Simulation summary

α-cristobalite SiO2(101) surface with 4.9 single silanol groups per nm², band of the torsion of OH bonded to Hf (one mode per cell) at the reacting site before the step Hf-O-H* + AlMe3 → Hf-O-AlMe2* + CH4 (earlier: HfCl4 binds at O-H and loses Cl as HCl, then H2O replaces the grafted group's Cl with OH, releasing HCl (three times)), A_cell = 1.6 nm²; DFT (PBEsol) (remark: not checked against measurements; less sure, as it couples to atoms that were held); infrared intensity (per cell, field normal to the surface) 14 km/mol